Within r2SCAN meta-GGA, InGaZnO4 (R3m) with Sn on 4% of the Ga sites (4.9×10²⁰ cm⁻³) (crystal with Ga and Zn in separate layers, periodic array of neutral dopants, at the undoped r2SCAN lattice, no spin-orbit coupling) (remark: not checked against measurements) is found to have a dopant scattering potential for electrons (rms matrix element times cell volume, between states 0.50 Å⁻¹ apart and 0.80 eV from the band edge) of 170 eV Å³. Within r²SCAN on r²SCAN+rVV10 geometries, a Cl atom (bonded to Si of the surface; one of 2 alike) of reacted SOCl2 (split into OS (on Si) and 2 × Cl (on Si)) on adsorbate-free Si(100) with buckled Si-Si dimers in a p(2×2) arrangement (coverage = 0.85/nm2) (remark: other products may be lower) is found to have a Bader charge of Cl (ground state) of -0.75 e, a Bader charge of Cl (with the core hole, counting its charge) of -0.02 e, an adsorbate's gain of Bader electrons with the core hole (which overstates the charge transfer) of 0.23 and a range of the initial-state Cl 2p3/2 shifts over the like atoms (highest less lowest) of 0.07 eV. The reaction O-H* + Ru(PhEt)(Et-chd) → O-Ru(PhEt)(Et-chd·H)* (Ru(PhEt)(Et-chd) = (1-ethyl-1,4-cyclohexadiene)(ethylbenzene)ruthenium) on Cu2O(100) with bridging OH at an areal density of 5.6/nm², standing in for copper's native oxide (in-plane cell area 1.43 nm², pressure of the gas 10 Pa) was studied in transition-state theory on r²SCAN+rVV10 (remark: this method missed its lab check on sticking probabilities; a lower path may exist), where its log10 of the reverse rate constant in s⁻¹ (250 °C) equals 4.2. wurtzite AlN with Sr on 8.33% of the cation sites and Ti on 8.33% of the cation sites (stress-free, one quasi-random Al40Sr4Ti4N48 cell, single domain) was studied in HSE06 hybrid DFT (remark: not checked against measurements), where its elastic constant C11 equals 324 GPa, its elastic constant C12 equals 136 GPa, its elastic constant C13 equals 114 GPa, its elastic constant C33 equals 300 GPa and its elastic constant C44 equals 99 GPa. Within ωB97M-V/SMD//B3LYP-D4, the first transition state in the aqueous cleavage of the Si-N bond of Si(NH2)3-NHSiH3 (a cluster model of silicon nitride) by water (helped by NH4⁺) (3 further explicit waters, etchant at 1 mol/L, associative path; at this point: Si-O forms and H transfer) is found to have a Si-N Wiberg bond order (bond to the leaving group) of 0.81, an intrinsic atomic orbital charge on the central Si of 1.75 e, an intrinsic atomic orbital charge on the leaving N of -1.18 e and a Si-O Wiberg bond order (forming bond) of 0.11. Within harmonic transition-state theory on rev-vdW-DF2, CHCHCHCC(a) → CCHCHCC(a) + H(a) on the Mo(111) facet (remark: this method missed its lab check on barriers) is found to have a log10 of the forward rate constant in s⁻¹ (200 °C) of 7.7, a log10 of the forward rate constant in s⁻¹ (300 °C) of 8.7, a log10 of the forward rate constant in s⁻¹ (400 °C) of 9.4 and a log10 of the backward rate constant in s⁻¹ (300 °C, per site at unit coverages) of 7.2. Within transition-state theory on rev-vdW-DF2//r²SCAN+rVV10, dicarbonyl(cyclopentadienyl)(ethyl)ruthenium adsorbed on OH/NH-covered β-Si3N4(0001), with 6.0 OH nm⁻² and 6.0 NH nm⁻² (supercell area of 1.50 nm²) (remark: not checked against measurements; the slab has a lower form) is found to have a log10 of the rate constant of molecular desorption in s⁻¹ (150 °C) of 12.0. HCOOH* → HCO* + OH* on Ir(111) precovered with 11.6 F atoms/nm² (A = 1.03 nm²) was studied in rev-vdW-DF2 (remark: this method missed its lab check on clean surfaces' barriers), where its activation barrier from the adsorbed reactant equals 0.65 eV, its reverse activation barrier from the separately adsorbed products equals 0.35 eV and its energy of the transition state less that on the clean surface, both relative to the gas equals -0.70 eV. wurtzite Al0.67Sc0.33N containing 8.33 at.% yttrium relative to total cations ((0001) film, -3% biaxial strain, one Al28Sc16Y4N48 SQS) was studied in DFT-LDA (remark: the same calculation in r2SCAN+rVV10 missed its lab check), where its electromechanical coupling kt² equals 12.3 %. Within PBEsol on rescaled r²SCAN geometries, an isolated 0.75 nm thick (100) slab of cubic RuAl (Pm-3m, cubic) (ordered array of 5.6 chlorine adatoms per nm² on the upper face of 5 atomic layers ending in aluminum on both sides) (remark: not checked against measurements) is found to have an adsorption energy per Cl atom (against ½ Cl2, negative if bound, without zero-point energy) of -2.46 eV. A gain peak (mostly the antisymmetric C-H stretch of CH3 bonded to Si) in the infrared difference spectrum (after less before, reacting groups only, field normal to the surface, 20 cm-1 line width) of the step O-H* + SiMe3Cl → O-SiMe2Cl* + CH4 on a-SiO2 surface at a coverage of 4.1 OH/nm² (simulation cell of 1.5 nm²) was studied in r²SCAN+rVV10 (remark: such values missed their lab check in r2SCAN+rVV10; one small patch, and a learned potential made the glass; the product may have lower forms), where its harmonic wavenumber equals 3116 cm-1. Within DD-PBE0, interstitial oxygen in low-density amorphous InGaZnO4 (5.24 g/cm³) (at a site where it rests at charge 0 as a peroxide ion, with O bonded to Ga at 1.91 Å, Ga at 1.95 Å, and O bonded to In at 2.17 Å, Fermi level at the conduction band minimum, against ½O2) (remark: a learned potential made the glass; not checked against measurements, and a related check on crystals missed; one site in one model) is found to have a formation energy (charge 0) of 1.19 eV and a formation energy (charge -2) of -1.80 eV.